Computed values

Cd4HgTe5 (Imm2) was studied in MACE-MPA-0+D3(BJ) (machine-learned potential), where its formation energy from the elements equals -0.30 eV/atom. TaNbC2 (P4/mmm, No. 123) was studied in PBEsol, where its formation energy from the elements equals -0.66 eV/atom.